DFT results

Formula & Symmetry & Functional & Remark & Mixing enthalpy with respect to Amm2 TaNbN2 and Amm2 TaVN2 [meV atom⁻¹] \\
\hline
Ta2NbVN4 & Amm2 & r2SCAN+rVV10 & doubtful: it includes the strain energy of another functional's geometry & 18.23 \\